We ran LAK on r2SCAN geometries on AlSb (F-43m) with C on 3.12% of the Sb sites (5.4×10²⁰ cm⁻³) (periodic array of neutral dopants, at the undoped r2SCAN+rVV10 lattice, no spin-orbit coupling) (remark: not checked against measurements) and found that its E_V − E_F is 0.149 eV.

We ran LAK on r2SCAN geometries on Mg-doped AlP (F-43m, 6.25% of Al sites substituted, 1.5×10²¹ cm⁻³) (neutral dopants in a periodic supercell, undoped r2SCAN lattice parameters, without SOC) (remark: not checked against measurements) and found that its distance of E_F below the VB edge (undoped host, equal number of holes, jellium countercharge) is 0.205 eV.

We ran TASK on r2SCAN geometries on InAs (F-43m) at a substitutional Mn doping level of 5.6×10²⁰ cm⁻³ (In-site dopant fraction x = 3.12%) (periodic doping, neutral charge state, lattice vectors held at pristine r2SCAN+rVV10 values, SOC off) (remark: not checked against measurements) and found that its distance of E_F below the VB edge (undoped host, equal number of holes, jellium countercharge) is 0.187 eV.

When InP (F-43m) at a substitutional Mn doping level of 6.1×10²⁰ cm⁻³ (In-site dopant fraction x = 3.12%) (neutral dopants in periodic images, cell of undoped host at r2SCAN+rVV10, -43m, no SOC) is calculated with LAK on r2SCAN geometries (remark: not checked against measurements), the E_V − E_F is 0.035 eV and the depth of the Fermi level below the CBM is 1.606 eV.

When Be-doped AlAs (F-43m, 6.25% of Al sites substituted, 1.4×10²¹ cm⁻³) (neutral dopants in a periodic supercell, undoped r2SCAN lattice parameters, without SOC) is calculated with TASK on r2SCAN geometries (remark: not checked against measurements), the energy of the VBM above the Fermi level for the undoped host at the same hole concentration, assuming rigid bands is 0.232 eV and the rigid-band density of states at the Fermi level of the undoped host at the same hole concentration is 8.8e+21 per eV per cm³.

When Si (Fd-3m) with Be on 1.56% of the Si sites (7.7×10²⁰ cm⁻³) (periodic array of neutral dopants, at the undoped r2SCAN lattice, no spin-orbit coupling) is calculated with LAK on r2SCAN geometries (remark: not checked against measurements), the distance of E_F below the VB edge (undoped host, equal number of holes, jellium countercharge) is 0.390 eV.

We ran r²SCAN on Mg-doped AlAs (F-43m, 6.25% of Al sites substituted, 1.4×10²¹ cm⁻³) (neutral dopants in a periodic supercell, undoped r2SCAN lattice parameters, without SOC) (remark: not checked against measurements) and found that its distance of E_F below the VB edge (undoped host, equal number of holes, jellium countercharge) is 0.227 eV.

We ran LAK on r2SCAN+rVV10 geometries on 2H-MoS2 (P63/mmc) with Zr on 12.5% of the Mo sites (2.3×10²¹ cm⁻³) (bulk layered crystal, periodic array of neutral dopants, at the undoped r2SCAN+rVV10 lattice, no spin-orbit coupling) (remark: not checked against measurements) and found that its energy of the VBM above the Fermi level for the undoped host at the same hole concentration, assuming rigid bands is 0.895 eV and its rigid-band density of states at the Fermi level of the undoped host at the same hole concentration is 1.8e+22 per eV per cm³.

We ran TASK on r2SCAN geometries on substitutional Ge_(1−x)Be_x (Fd-3m, x = 3.12%, [Be] = 1.4×10²¹ cm⁻³) (neutral dopants in a periodic supercell, undoped r2SCAN lattice parameters, without SOC, CBM taken at L) (remark: not checked against measurements) and found that its energy of the VBM above the Fermi level for the undoped host at the same hole concentration, assuming rigid bands is 0.796 eV and its rigid-band density of states at the Fermi level of the undoped host at the same hole concentration is 6.4e+21 per eV per cm³.

When C-doped BAs (F-43m, 6.25% of As sites substituted, 2.3×10²¹ cm⁻³) (neutral dopants in a periodic supercell, undoped r2SCAN lattice parameters, without SOC) is calculated with TASK on r2SCAN geometries (remark: not checked against measurements), the E_V − E_F is 0.637 eV and the depth of the Fermi level below the CBM is 2.229 eV.

We ran r²SCAN on Be-doped InAlP2 (P-4m2, 1.4×10²¹ cm⁻³, 12.5% of In sites substituted) (ordered alloy, periodically repeated neutral dopants, lattice constants fixed at the undoped r2SCAN values, no SOC) (remark: not checked against measurements) and found that its E_V − E_F is 0.276 eV and its depth of the Fermi level below the CBM is 2.219 eV.

When InSb (F-43m) at a substitutional Mg doping level of 2.3×10²⁰ cm⁻³ (In-site dopant fraction x = 1.56%) (periodic doping, neutral charge state, lattice vectors held at pristine r2SCAN+rVV10 values, SOC off) is calculated with TASK on r2SCAN geometries (remark: not checked against measurements), the energy of the VBM above the Fermi level for the undoped host at the same hole concentration, assuming rigid bands is 0.134 eV and the rigid-band density of states at the Fermi level of the undoped host at the same hole concentration is 2.6e+21 per eV per cm³.

We ran TASK on r2SCAN geometries on ZnSe (F-43m) with N on 1.56% of the Se sites (3.4×10²⁰ cm⁻³) (periodic array of neutral dopants, at the undoped r2SCAN lattice, no spin-orbit coupling) (remark: not checked against measurements) and found that its energy of the VBM above the Fermi level for the undoped host at the same hole concentration, assuming rigid bands is 0.092 eV and its rigid-band density of states at the Fermi level of the undoped host at the same hole concentration is 5.7e+21 per eV per cm³.

We ran TASK on r2SCAN geometries on Zn-doped AlP (F-43m, 6.25% of Al sites substituted, 1.5×10²¹ cm⁻³) (neutral dopants in a periodic supercell, undoped r2SCAN lattice parameters, without SOC) (remark: not checked against measurements) and found that its energy of the VBM above the Fermi level for the undoped host at the same hole concentration, assuming rigid bands is 0.213 eV and its rigid-band density of states at the Fermi level of the undoped host at the same hole concentration is 1.1e+22 per eV per cm³.